Calculated properties

1. trigonal Na6OTe2 (P-3m1), (10-10) facet, 17.6-Å-thick slab: MS0 ionization energy 4.62 eV
2. monoclinic Ca2GeS4 (P2_1), neutral V_Ca defect (site 1 of 2), relative to the pure elements, supercell of 28 atoms: PBEsol formation energy 5.73 eV
3. Ti4N (Pm-3m): r2SCAN density of states within about 0.4 eV of the Fermi level 0.950 states/eV per atom, shear modulus (Hill average) 88.97 GPa, Young's modulus (Hill average) 226.6 GPa, elastic constant C11 269.2 GPa, elastic constant C12 115.7 GPa, elastic constant C44 98.20 GPa
4. monoclinic ScBi2S4Cl (C2/m), (010) facet, 7.8-Å-thick slab: r2SCAN calculated band gap 2.11 eV
5. orthorhombic CaMgZnGe2 (F222): HSE06 calculated band gap 0.00 eV
6. tetragonal CuPN2 (I-42d), In_Cu defect, 25% In-doped: HSE06 lattice constant a 4.757 Å, lattice constant c 7.489 Å, mean distance from the doped site to its 4 nearest neighbours 2.433 Å, change in volume per atom 10.63 %
7. ZrNbO4F (P2221), Ta substituting for Zr, 1 in 4: r2SCAN lattice constant a 4.112 Å, lattice constant b 6.199 Å, lattice constant c 7.242 Å, mean distance from the doped site to its 7 nearest neighbours 2.081 Å, change in volume per atom -1.075 %
8. stannite Cu2HgGeS4 (I-42m): r2SCAN+SOC (remark: doubtful: it includes the strain energy of another functional's geometry) formation energy -0.40 eV/atom
9. rhombohedral Co2Ni3 (R-3m): r2SCAN formation energy 0.00 eV/atom
10. tetragonal InGa3P2Sb2 (P-4m2), neutral In_Ga defect (next to 4 Sb), relative to the pure elements, supercell of 32 atoms: HSE06 (remark: doubtful: it includes the strain energy of another functional's geometry) formation energy 0.39 eV
11. monoclinic Ga3Al2P4Sb (Cm), (010) facet, 3.9-Å-thick slab: PET-MAD-S 1.6 (machine-learned potential) surface energy 0.66 J/m2
12. tetragonal Ti4Nb4Zn (I4/mmm), (100) facet, 18.7-Å-thick slab: HSE06 calculated band gap 0.00 eV